Formula	System	Theory	Remark	Result
HfO$_{2}$(001) (monoclinic, clean surface)	ordered monolayer of the phosphonic acid C7H9O3P (R-PO(OH)2 → RPO3H* + H*, R = benzyl, H* on a surface anion), 3.79 molecules per nm², 2 per cell	rev-vdW-DF2	this kind of calculation missed its lab check; such tilts were far too large; includes a rearrangement of the surface	average cant angle of the tails, measured from the surface normal 36 degrees
α-cristobalite SiO$_{2}$(101) with 4.9 × 10¹⁴ NH$_{2}$ cm⁻²	etch step (*O)3Si(NH2) + HF(g) + HF(g) → (*O)2SiF(NH2) + *OH + HF(g) (HF breaking the Si-O back bond, with a second HF as the proton's relay), 1.63 nm² cell	RPBE//r2SCAN+rVV10	not checked against measurements; the surface is metastable, as it has a lower form	coadsorption energy E$_{coads}$ of both reactant molecules (negative = bound) -0.87 eV; E(separated products) − E(separated reactants) 1.04 eV; ΔE$_{r}$ for the most favorable site identified (isolated reactants → isolated products) -0.14 eV; relative energy of the adsorbed product state (separated reactants = 0) 0.72 eV